With PBE, we obtain for Li substituting for Cu in Cu (space group Fm-3m) (1 in 27) a density of states within about 0.4 eV of the Fermi level of 0.289 states/eV per atom.